| Compound | Case | Functional | Remark | Result |
|---|---|---|---|---|
| solid Mg(C8H20N2)(hfac)2 (C8H20N2 has SMILES CCN(CC)CCN(C)C) | molecular crystal, sp. gr. P21/c, Z_prim = 4, one ordered configuration of the disordered crystal | rev-vdW-DF2 | - | mean Mg-O bond length 2.067 Å; mean Mg-N bond length 2.255 Å; shortest intermolecular F-H contact 2.31 Å; shortest intermolecular F-F contact 2.69 Å; shortest intermolecular H-H contact 2.26 Å |
| gas-phase dissociative electron attachment e⁻ + phenol → Ph + OH⁻ | - | CCSD(T)//ωB97X-D3(BJ) | not checked against measurements | thermochemical threshold energy at 0 K 2.95 eV |
| amorphous InGaZnO4 of low density (5.24 g/cm³) | O atom (bonded to 1 In, 1 Ga and 1 Zn; 2.89 Å from the defect) at interstitial H (charge -1; as H on metal; nearest metals In at 1.9 Å, In at 2.1 Å, Ga at 3.1 Å, Ga at 3.1 Å and Zn at 3.4 Å) | LAK on r²SCAN geometries | such values missed their lab check; a learned potential made the glass; usually not the lowest form at this charge | quadrupole coupling C_Q of ¹⁷O 3.93 MHz |
| a-SiO₂ (4.1 OH/nm²) | tetrakis(dimethylamido)zirconium adsorbed on a full inhibitor layer of (dimethylamino)trimethylsilane (bound by SiMe3(NMe2) + H* → SiC3H9* + C2H7N; 2.8 per nm²), less one molecule per cell,, 1.45 nm² surface unit cell | optB88-vdW//r²SCAN+rVV10 | not checked against measurements; one patch of a glass that a learned potential made; the slab has a lower form | molecular adsorption energy (negative if bound) -1.04 eV |
| Si(100)-(2×1), with one F on each dimer atom | etch step (*Ge)SiF3 + *Ge-F → *Ge + *Ge + SiF4(g) (SiF4 leaving, with a neighbour's F; once the site has reacted with 2 F2; Ge in place of three of the site's Si neighbours), 1.18 nm² cell | HSE06-D3(BJ)//r²SCAN+rVV10 | r2SCAN+rVV10 missed its lab check on desorption | reaction energy (to the separated products) -0.20 eV; desorption energy of the gaseous product 0.38 eV |
| orthorhombic GeSe | Fᵢ defect | r²SCAN+rVV10 | - | Bader charge of the F atom (defect charge +1) -0.75 e; Bader charge of the F atom (defect charge -1) -0.77 e |
| the aqueous cleavage of the Si-O bond of Si(OSiH3)2Cl-OSiH3 (a cluster model of SiO2) by HF2⁻ | 3 further explicit waters, etchant at 1 mol/L, associative path | PBE0-D3(BJ)/SMD//B3LYP-D4 | this method missed its lab check; in ωB97M-V/SMD it lies below a neighboring minimum, so is no barrier from that side | Gibbs energy of the second transition state relative to the separated reactants (H transfer, 25 °C) 36.2 kJ/mol |
| amorphous SiBCN (hydrogen content 8 at.%, cell composition Si₂₈B₂₄N₅₄C₈H₁₀) | reaction B-N + H2 → B-H + H-N of one molecule with one B-N bond, single site picked for low TS energy, d(B–N) = 1.55 Å, attacked B coordination 3 N, leaving N coordination 2 B + 1 Si, angles to the bond at that N = 105°, 118° | PBE0-D3(BJ) on r²SCAN+rVV10 geometries | the glass is a bond-switching model; this glass's gap and easiest reactions may be those of defects | calculated gap of the cell at Γ (before the molecule comes) 4.30 eV; calculated gap of the cell at Γ (with the molecule beside it, before it reacts) 4.29 eV; calculated gap of the cell at Γ (at the transition state) 4.32 eV; calculated gap of the cell at Γ (in the product) 4.41 eV |